Calculated properties

We ran HISS on nickel incorporated on the zirconium sublattice (NiZr) in monoclinic ZrO<sub>2</sub> (net magnetization 1 μB (q = -1), 2 μB (q = -2)) (remark: such values missed their lab check) and found that its reorganisation energy λ for q = -1, starting at the q = -2 equilibrium geometry is 1.14 eV, its HR factor, q = -1, starting at the q = -2 geometry is 22, its effective phonon energy ħΩ in charge state -1, along the -1/-2 configuration coordinate is 46 meV, its reorganisation energy λ for q = -2, starting at the q = -1 equilibrium geometry is 1.43 eV, its HR factor, q = -2, starting at the q = -1 geometry is 31 and its effective phonon energy ħΩ in charge state -2, along the -1/-2 configuration coordinate is 41 meV.
When zirconium in an interstitial position (Zr<sub>i</sub>) in WN (tungsten nitride) [Pm-3m] is calculated with optB86b-vdW on r²SCAN geometries (remark: not checked against measurements), the solution energy of Zr relative to bulk Zr is -1.50 eV.
We ran RPBE//rev-vdW-DF2 on the reaction Si2H6* → 2 SiH3* on Co/Si-terminated CoSi(100) precovered with 3.2 Me-amd per nm² (1.56 nm² cell, Me-amd: N,N'-dimethylacetamidinate) (remark: it may split as it lands; the layer has a lower arrangement that the search missed; the saddle has no imaginary mode on a rigid slab; the reactant is unbound in this method, so this means little) and found that its forward barrier E<sub>a</sub>,fwd, referenced to the adsorbed reactant is 0.40 eV.
When the reaction O-WCl4* + Si2H6 → O-WHCl3* + SiH2(SiH3)Cl (ligand swap with a co-reactant; following O-H* + WCl5 → O-WCl4* + HCl; the grafted W is bonded to one O and one OH of the surface) on α-cristobalite SiO<sub>2</sub>(101) terminated by 4.9 non-geminal single silanol groups per nm² (surface supercell of 1.63 nm²) is calculated with transition-state theory on rev-vdW-DF2//r²SCAN+rVV10 (remark: not checked against measurements; the reference surface relaxed to a lower form), the log rate (base 10, s⁻¹ per free site) with the gas at 1 Torr as the initial state, at 100 °C is -5.8, the log rate (base 10, s⁻¹ per free site) with the gas at 1 Torr as the initial state, at 200 °C is -4.0, the log rate (base 10, s⁻¹ per free site) with the gas at 1 Torr as the initial state, at 300 °C is -2.8, the log rate (base 10, s⁻¹ per free site) with the gas at 1 Torr as the initial state, at 400 °C is -2.0, the log10 k (s⁻¹) for barrier crossing from the adsorbed state, 100 °C is 0.8 and the log10 k (s⁻¹) for barrier crossing from the adsorbed state, 200 °C is 3.3.